Computed values

Compound; Symmetry; System; Theory; Remark; Result; measured
LiAsF6·H2O; Imma; -; r2SCAN; -; V/N 11 Å³/atom; -
β-ZrSi; Cmcm; -; r2SCAN; -; "Eliashberg coupling constant λ 0.17; share of the total EPC constant due to the three lowest-frequency phonon branches 33 %; superconducting transition temperature 0.00 K; anisotropic superconducting transition temperature 0.00 K; γ (with electron-phonon mass enhancement) 1.3 mJ/(K² mol of formula units); N(EF) for both spins 0.24 per eV per atom"; -
LiSiBO4; I-4; p-type transport; HSE06 + spin-orbit coupling; -; "maximum PF/τ at 300 K 29 ×10¹⁰ W/(m K² s); maximum PF/τ at 600 K 43 ×10¹⁰ W/(m K² s); maximum PF/τ at 900 K 42 ×10¹⁰ W/(m K² s)"; -
ZnTe; P6_3mc; -; r2SCAN+rVV10; -; "highest lattice vibrational frequency 208 cm⁻¹; zone-center wavenumber νLO of the highest longitudinal mode 208 cm⁻¹; first moment of the normalized phonon density of states 129 cm⁻¹; θD (from mean phonon frequency) 247 K; largest gap in the vibrational density of states (VDOS) 18 cm⁻¹; ZPE 23.9 meV atom⁻¹"; "ZnTe (F-43m): zone-centre LO phonon 210 cm⁻¹ (low temperature, from phonon peak separation, cathodoluminescence phonon replicas); ZnTe (zincblende, F-43m): Debye temperature 223 K (from elastic constants, low-temperature limit)"
La3ScO6; R-3; p-type transport; HSE06 + spin-orbit coupling; The holes are so heavy that they may hop rather than move in bands, which the calculation assumes; "thermopower at 300 K for a doping level of 1e+18 cm⁻³ 759 uV/K; thermopower at 300 K for a doping level of 1e+19 cm⁻³ 560 uV/K; thermopower at 300 K for a doping level of 1e+20 cm⁻³ 362 uV/K; thermopower at 300 K for a doping level of 1e+21 cm⁻³ 169 uV/K"; -
Rb2NaBiF6; Fm-3m; holes; r2SCAN + spin-orbit coupling; The holes are so heavy that they may hop rather than move in bands, which the calculation assumes; "thermopower at 900 K for a doping level of 1e+18 cm⁻³ 839 uV/K; thermopower at 900 K for a doping level of 1e+19 cm⁻³ 640 uV/K; thermopower at 900 K for a doping level of 1e+20 cm⁻³ 441 uV/K; thermopower at 900 K for a doping level of 1e+21 cm⁻³ 238 uV/K"; -
SrAgScSe2S; Cmcm; -; r2SCAN; -; "F_vib(50 K) 25 meV atom⁻¹; F_vib(100 K) 20 meV atom⁻¹; F_vib(200 K) -4 meV atom⁻¹; F_vib(298 K) -39 meV atom⁻¹; F_vib(600 K) -189 meV atom⁻¹; F_vib(1000 K) -448 meV atom⁻¹"; -
MgAu2F8; P21/c; -; r2SCAN; -; mass-specific isochoric heat capacity at 298 K 0.395 J g⁻¹ K⁻¹; -
CaNi2(PO4)2; C2/c; -; r2SCAN+U and HSE06; -; "position of the strongest infrared absorption band 1031 cm⁻¹; IR intensity of the most intense mode 1022 km/mol; total IR intensity 8514 km/mol; highest polar longitudinal optical phonon frequency 1180 cm⁻¹"; -
W6PCl17; C2; -; r2SCAN+U+rVV10; -; "average on-site harmonic force constant for tungsten 270 N/m; average on-site harmonic force constant for phosphorus 237 N/m; average on-site harmonic force constant for chlorine 112 N/m"; -
La3Ni4Si4; Immm; -; r2SCAN; -; "plasma energy ħω_p 3.3 eV; r.m.s. band velocity at the Fermi level 0.32 ×10⁶ m/s; logarithmic average phonon frequency ω_log 14 meV; ħω̄_2 19 meV; product λ⟨ω²⟩ of electron-phonon coupling strength and mean-square phonon energy 220 meV²; λ-weighted median phonon energy 13 meV"; -
ScInS3; Cmc2_1; -; r2SCAN+rVV10 and r2SCAN; -; "single-crystal elastic constant C11 105 GPa; single-crystal elastic constant C12 19.9 GPa; single-crystal elastic constant C13 36.7 GPa; single-crystal elastic constant C22 42.5 GPa; single-crystal elastic constant C23 15.3 GPa; single-crystal elastic constant C33 121 GPa"; -
Sr2MnMoO6; I4/m; -; r2SCAN+U; -; "average Sr vibrational frequency ωav 128 cm⁻¹; average Mn vibrational frequency ωav 276 cm⁻¹; average Mo vibrational frequency ωav 252 cm⁻¹; average O vibrational frequency ωav 386 cm⁻¹"; -
Mg4HgS5; R3m; conduction electrons; HSE06 + spin-orbit coupling; -; "thermopower at 900 K for a doping level of 1e+18 cm⁻³ -478 uV/K; thermopower at 900 K for a doping level of 1e+19 cm⁻³ -282 uV/K; thermopower at 900 K for a doping level of 1e+20 cm⁻³ -105 uV/K"; -
ullmannite-type BiIrSe; -; -; r2SCAN; -; "single-crystal elastic constant C11 254 GPa; single-crystal elastic constant C12 66.3 GPa; single-crystal elastic constant C44 66.5 GPa"; -
Ca2Pd3O8; R-3m; -; r2SCAN + spin-orbit coupling; "The undoped crystal's own electrons and holes change the coefficient by 10 μV/K or more up to 10¹⁹ per cm³ at 900 K, and the second set's often at heavier doping and lower temperature too. Those values, of which some even have their sign reversed, hang on the gap, and on giving electrons and holes the same relaxation time. r2SCAN usually makes a gap too narrow. HSE06 gives these bands a gap of 2.78 eV; The holes are so heavy that they may hop rather than move in bands, which the calculation assumes"; "a-axis electrical conductivity per relaxation time σ/τ of the undoped material at 600 K 0.00012 ×10¹⁸ per Ω m s; a-axis electrical conductivity per relaxation time σ/τ of the undoped material at 900 K 0.0097 ×10¹⁸ per Ω m s; intrinsic electrical conductivity in the c direction divided by the relaxation time at 600 K 0.00017 ×10¹⁸ per Ω m s; intrinsic electrical conductivity in the c direction divided by the relaxation time at 900 K 0.013 ×10¹⁸ per Ω m s"; -